r2SCAN gives the (001) surface of Ca4Cu3Mn2O4S4 (Ibam) a work function of 4.4 eV.
r2SCAN gives Ag1 Co1 N2 Sr2 (Pmmm) a largest atomic moment of 1.41 μB, a magnetisation of 0.00 T and a lead of parallel spins over the best other order of -431 meV per magnetic atom.
r²SCAN+rVV10 predicts that Mg4 Se1 Te3 (Pmn2_1) has a formation energy of -1.1 eV/atom.
r2SCAN predicts that Fe2Co3Al (Cmmm) has a volume of 11 Å³/atom.
r2SCAN gives brownmillerite Ca2MnGaO5 (Pnma) a volume of 12 Å³/atom.
r2SCAN predicts that CdFeO4 (P2/c) has a free path beyond which half of the heat is carried at 300 K by the Boltzmann equation in r2SCAN of 7.4 nm and a share of the heat-carrying phonons' scattering that is by four-phonon collisions at 300 K by the Boltzmann equation in r2SCAN of 7.0 %.
r2SCAN gives Fe4 Hf1 Nb1 (F-43m) a magnetic moment of 1.3 μB/atom.
r2SCAN predicts that Ce2 Fe12 P7 (P-6) (remark: the magnetic order is undecided) has a largest atomic moment of 2.47 μB, a magnetisation of 0.01 T and a size of the spin polarisation at Fermi level of 47 %.
r2SCAN predicts that the (22-1) facet of N2 O3 Zr8 (C2/m) has a work function of 3.5 eV.
r²SCAN, for the best-conducting or the mean polarisation predicts that Cu1 Ni9 Ta2 (C2/m) (remark: above a zero of ε1 at 2.35 eV that is too damped to count) has an energy of the lowest plasmon for the best-conducting or the mean polarisation of 12.23 eV.
In experiments on Sc2O3 (Ia-3), the bulk modulus is 154 GPa. r²SCAN+rVV10 predicts that C-type scandium(III) oxide has a bulk modulus of 186 GPa.
r2SCAN predicts that MgZrO3 (R3c) has a lattice thermal conductivity in its best direction at 300 K by the Boltzmann equation in r2SCAN of 11.27 W/(m K).